Computed values

| compound | space group | functional | E$_{form}$ [eV/atom] |
|---|---|---|---|
| CrPt4Ni3 | I4/mmm | PBEsol | -0.15 |